{"compound": "IrMn", "space_group": "P4/mmm, #123", "system": "under biaxial strain of +1% in the (001) plane", "method": "HISS", "density of electronic states g(E) within roughly 0.4 eV on either side of the Fermi level [states/eV per atom]": 0.575, "spin polarisation in the vicinity of the Fermi level [%]": -25.23, "largest single-site spin moment (m_max) [μB]": 4.106}
{"compound": "BaTiP₂", "space_group": "P4/nmm, #129", "method": "PBEsol", "formation energy per atom [eV/atom]": -1.08}
{"compound": "Ge₃InO", "space_group": "Cmcm, #63", "method": "MACE-MPA-0 (machine-learned potential)", "atomic volume [Å^3/atom]": 19.6}
{"compound": "CoGeO2", "space_group": "Cm", "method": "r2SCAN+rVV10", "remark": "not the ground state", "largest single-site spin moment (m_max) [μB]": 1.094}
{"compound": "Hf5MoRu4", "space_group": "P4/mmm", "method": "MS0", "atomic volume [Å^3/atom]": 16.8}
{"compound": "WMo2Pt2", "space_group": "I4mm", "method": "PBEsol", "theoretical energy gap [eV]": 0.00}
{"compound": "BaPb₂P₂O₈", "space_group": "R3m, #160", "method": "OFR2", "conduction-band effective mass [m_e]": 0.79}
{"compound": "Al₆Si₅", "space_group": "R-3c, #167", "system": "at a pressure of 20 GPa", "method": "SCAN", "harmonic average of the effective mass of holes over crystal directions [m_e]": 0.364}
{"compound": "BaVS₂H", "space_group": "P4/mmm, #123", "method": "N12", "magnetization M [Bohr magnetons per atom]": 0.00}
{"compound": "SnPt₂S₂Se₄", "space_group": "P3m1, #156", "system": "uniaxial [0001] strain of +1.5%", "method": "r2SCAN+D3(BJ)", "strain energy [meV atom⁻¹]": 0.214, "uniaxial normal stress (compression negative) [GPa]": 0.321}
{"compound": "TmCuGe", "space_group": "P6₃mc, #186", "system": "uniaxial ε_[11-20] = +2.4%, ε_⊥ = 0", "method": "SevenNet-0 (machine-learned potential)", "strain energy [meV atom⁻¹]": 5.046, "uniaxial normal stress (compression negative) [GPa]": 3.569}
{"compound": "TaW₂Ti₄Cu₂", "space_group": "C2/m, #12", "method": "EAM (force field)", "remark": "doubtful: it relaxed to a cell whose proportions differ from the given one's by over 8%", "lowest zone-center optical phonon frequency (negative if imaginary) [1/cm]": 95.51}
{"compound": "Sc3PbO", "space_group": "Pm-3m", "method": "SevenNet-l3i5 (machine-learned potential)", "lowest zone-center optical phonon frequency (negative if imaginary) [1/cm]": 109.0}
{"compound": "Zr3Ga3Al2", "space_group": "Pmmm", "method": "PET-OMAD-S (machine-learned potential)", "remark": "without LO-TO splitting", "ω_max(Γ) [1/cm]": 302}
{"compound": "ordered CuAlSe₁.₇₅S₀.₂₅", "space_group": "Imm2, #44", "method": "PBEsol", "atomic volume [Å^3/atom]": 21.0}
{"compound": "ScZr₂As", "space_group": "Cmcm, #63", "method": "HSE06", "density of electronic states g(E) within roughly 0.2 eV on either side of the Fermi level [states/eV per atom]": 0.623}
{"compound": "Pb₃Cd₂S₂Te₃", "space_group": "Cm, #8", "system": "in the unit cell of Pb₃Zn₂S₂Te₃", "method": "PBEsol", "avg. NN distance r_NN [Å]": 2.812}
{"compound": "Hg₂Zn₅S₇", "space_group": "R3m, #160", "method": "PET-OMAD-S (machine-learned potential)", "elastic tensor component C44 [GPa]": 22.80, "VRH Poisson's ratio": 0.331, "polycrystalline longitudinal elastic wave velocity v_l [km/s]": 4.376, "shear sound speed (polycrystalline) [km/s]": 2.201, "Θ_D (elastic) [K]": 267.1}
{"compound": "MgIrF₆", "space_group": "R-3, #148", "method": "PBEsol", "lowest zone-center optical phonon frequency (negative if imaginary) [1/cm]": 107.9}
{"compound": "FeIn₄", "space_group": "Im-3m, #229", "method": "optB88-vdW", "magnetization M [Bohr magnetons per atom]": 0.38}
{"compound": "NaAlCr₂O₈", "space_group": "C2/m, #12", "method": "SevenNet-l3i5 (machine-learned potential)", "lowest zone-center optical phonon frequency (negative if imaginary) [1/cm]": 94.06}
{"compound": "SnRhF₆", "space_group": "R-3, #148", "method": "BEEF-vdW", "remark": "doubtful: it includes the strain energy of another functional's geometry", "formation energy per atom [eV/atom]": -2.00}
{"compound": "V3SiO", "space_group": "Cmcm", "method": "PBEsol", "atomic volume [Å^3/atom]": 11.1}
{"compound": "hexagonal tungsten monocarbide", "system": "uniaxial [11-20] strain of +3%", "method": "HSE06", "theoretical energy gap [eV]": 0.00, "measured": "unstrained WC (P-6m2): band gap = 0 eV (a metal, no gap)"}
{"compound": "Cd3Zn2Se4Te", "space_group": "R3m", "method": "r²SCAN", "atomic volume [Å^3/atom]": 27.5}
{"compound": "ordered WSe₀.₂₅Te₁.₇₅", "space_group": "P3m1, #156", "method": "vdW-DF2", "atomic volume [Å^3/atom]": 29.3}
{"compound": "PbTl₂Se₂O₈", "space_group": "R-3m, #166", "method": "r2SCAN+rVV10", "conduction-band effective mass [m_e]": 0.62}
{"compound": "MgTlO₆Br", "space_group": "P312, #149", "system": "in the unit cell of MgTlO₆I", "method": "SevenNet-0 (machine-learned potential)", "elastic tensor component C44 [GPa]": 11.55, "VRH Poisson's ratio": 0.389, "polycrystalline longitudinal elastic wave velocity v_l [km/s]": 4.566, "shear sound speed (polycrystalline) [km/s]": 1.948, "Θ_D (elastic) [K]": 281.4}
{"compound": "ZrSe3", "space_group": "P21/m", "system": "+3% biaxial strain in the (001) plane, other dimensions held", "method": "r2SCAN+D3(BJ)", "theoretical energy gap [eV]": 0.94, "measured": "unstrained ZrSe3 (ZrSe3 type, P21/m): optical gap = 1.25 eV"}
{"compound": "Nb₄Sn₃", "space_group": "I4/mmm, #139", "method": "PBEsol", "atomic volume [Å^3/atom]": 19.1}
{"compound": "CuV₂Si₂", "space_group": "P4/mbm, #127", "method": "HLE17", "density of electronic states g(E) within roughly 0.2 eV on either side of the Fermi level [states/eV per atom]": 1.177}
{"compound": "AuAg", "space_group": "P2₁/m, #11", "system": "in the unit cell of AuIn", "method": "HSE06", "density of electronic states g(E) within roughly 0.2 eV on either side of the Fermi level [states/eV per atom]": 0.258}